Calculated properties

1. boron arsenide (BAs) in F$\bar{4}$3m, pure shear stress on the (110) plane in the [001] direction: r2SCAN meta-GGA change in volume when sheared to 21% strain 3.4 %, change in volume when sheared to 23.6% strain 5.2 %, change in volume when sheared to 24.5% strain 5.9 %, change in volume when sheared to 26.2% strain 7.6 %, change in volume when sheared to 28% strain 27.6 %
2. decomposition step of surface-bound cyclic CCCH$_{2}$CH$_{2}$CCCH$_{2}$CH to cyclic CCCH$_{2}$CH$_{2}$CCCHCH plus adsorbed H on Ir(100): harmonic transition-state theory on rev-vdW-DF2 (remark: this method missed its lab check on barriers) log10(k$_{f}$/s⁻¹) at 200 °C 3.8, log10(k$_{f}$/s⁻¹) at 300 °C 5.6, log10(k$_{f}$/s⁻¹) at 400 °C 6.9, common logarithm of the rate constant of the back reaction in s⁻¹ per site, at 300 °C and unit coverages 3.1